First-principles data

monoclinic HfO2 (space group P21/c), La on Hf's site next to N on O's site, charge -1, spin 1/2, on the O site with 4 Hf at a mean 2.20 Å, about C1 symmetry, nucleus: Hf with 6 O at 2.04 to 2.29 Å and 1 N at 2.22 Å, 2.22 Å from the atom with the most spin by DFT-HSE06 (remark: this charge is never the stable one) → net spin on the atom (in its Voronoi cell) -0.004 electrons, net d spin on the atom (in its PAW sphere) -0.006 electrons
4H-SiC, Ti–O defect pair (Ti$_{Si}$–O$_{C}$), 4H polytype, charge -1, spin 1/2, on the hexagonal site of C and the quasi-cubic site of Si, about Cs symmetry, nucleus: Si with 4 C at 1.85 to 1.89 Å, 2.93 Å from the atom with the most spin, mean of 2 alike by r²SCAN on HSE06 geometries → net spin on the atom (in its Voronoi cell) 0.016 electrons